First-principles data

Cs2H6TeO6Cl2 [P21/c] by r²SCAN => 5p orbital population per Te atom (occupied states) 1.4, mean energy of the filled tellurium 5p states measured from the valence band edge -6.11 eV, 3p orbital population per Cl atom (occupied states) 5.7, mean energy of the filled chlorine 3p states measured from the valence band edge -0.24 eV, 2p orbital population per O atom (occupied states) 5.0, mean energy of the filled oxygen 2p states measured from the valence band edge -2.89 eV
Ag3Cu2PuO6 [C2/m] by r2SCAN+U => EFG tensor eigenvalue Vzz for Cu -12.9 ×10²¹ V/m², EFG asymmetry (Cu) 0.07, absolute value of eQV_zz/h at the copper nucleus 68.7 MHz, Cu NQR frequency ν_NQR (highest line) 34.4 MHz